Computed values

r2SCAN, intrinsic part, bands filled at 300 K gives rhombohedral AlCa$_2$Rh$_3$ in R$\bar{3}$m a SHC for spin along the spin-current direction (r2SCAN) of 167 ħ/e S/cm and a spin Hall conductivity σ$_{SH}$ from the r2SCAN meta-GGA of 175 ħ/e S/cm.

r2SCAN, from the optical spectrum predicts that trigonal IrSc$_3$Zn$_2$ in P$\bar{3}$m1 has a plasma frequency of the Drude term of 2.98 eV.